Computed values

hydroxylated monoclinic HfO2(001), with 7.6 bridging OH per nm², recoil ejection of OH from the surface, kick along the outward normal to the group OH as a whole, which has 2 O-Hf bonds to the surface and whose O lies 0.51 Å below the highest atom, 1.06 nm² cell at 0 K, one trajectory after a recoil of 7.952 eV by r2SCAN molecular dynamics => Δr<sub>max</sub> of the slab atoms as the ejected OH comes clear 0.48 Å
initially bare Cu(111), then modified (added Cl: 4.6 per nm²), recoil ejection of CuCl from the surface, kick along the outward normal to the group CuCl as a whole with ligands that it shared with its neighbours, which has 9 Cu-Cu and 2 Cl-Cu bonds to the surface and whose Cu lies 1.82 Å below the highest atom, 0.66 nm² cell at 0 K, one trajectory after a recoil of 5.135 eV by r2SCAN molecular dynamics => Δr<sub>max</sub> of the slab atoms as the ejected CuCl comes clear 0.19 Å
α-quartz SiO2(0001) with 9.7 geminal silanols per nm², then modified (added HCl: 0.7 per nm²), recoil ejection of HCl from the surface, kick along the outward normal to the group HCl as a whole, which has no covalent bonds to the surface and whose Cl is outermost, 1.44 nm² cell at 0 K, one trajectory after a recoil of 0.4004 eV by r2SCAN molecular dynamics => Δr<sub>max</sub> of the slab atoms as the ejected HCl comes clear 1.20 Å
Si(100)-(2×1), with one H on each dimer atom, then modified (added HCl: 1.7 per nm²), recoil ejection of SiH2 from the surface, kick along the outward normal to the group SiH2 as a whole, which has 2 Si-Si bonds to the surface and whose Si lies 1.82 Å below the highest atom, 1.18 nm² cell at 0 K, one trajectory after a recoil of 6.457 eV by r2SCAN molecular dynamics => Δr<sub>max</sub> of the slab atoms as the ejected SiH<sub>2</sub> comes clear 0.75 Å
initially bare TiN(100), then modified (N replaced by O: 1.4 per nm²), recoil ejection of TiO from the surface, kick along the outward normal to the group TiO as a whole with ligands that it shared with its neighbours, which has 4 Ti-N and 4 O-Ti bonds to the surface and whose Ti lies 0.20 Å below the highest atom, 0.71 nm² cell at 0 K, one trajectory after a recoil of 11.17 eV by r2SCAN molecular dynamics => Δr<sub>max</sub> of the slab atoms as the ejected TiO comes clear 0.25 Å
initially bare W(110), then modified (added Cl: 4.7 per nm²), recoil ejection of WCl from the surface, kick along the outward normal to the group WCl as a whole with ligands that it shared with its neighbours, which has 10 W-W, 1 W-Cl and 2 Cl-W bonds to the surface and whose W lies 1.83 Å below the highest atom, 0.85 nm² cell at 0 K, one trajectory after a recoil of 13.84 eV by r2SCAN molecular dynamics => Δr<sub>max</sub> of the slab atoms as the ejected WCl comes clear 1.08 Å
dimerized Si<sub>0.5</sub>Ge<sub>0.5</sub>(100) (2×1) precovered with one H per dimer atom and loaded with an additional 3.3 HF per nm², recoil ejection of GeH2 from the surface, kick along the outward normal to the group GeH2 as a whole, which has 2 Ge-Si bonds to the surface and whose Ge lies 3.16 Å below the highest atom, 1.22 nm² cell at 0 K, one trajectory after a recoil of 6.368 eV by r2SCAN molecular dynamics => Δr<sub>max</sub> of the slab atoms as the ejected GeH<sub>2</sub> comes clear 2.11 Å
rearranged form of amorphous Si3N4 with F and NH, recoil ejection of SiF from the surface, kick along the outward normal to the group SiF as a whole, which has 3 Si-N bonds to the surface and whose Si lies 1.49 Å below the highest atom, 1.16 nm² cell at 0 K, one trajectory after a recoil of 16.52 eV by r2SCAN molecular dynamics (remark: a learned potential made the glass) => Δr<sub>max</sub> of the slab atoms as the ejected SiF comes clear 0.77 Å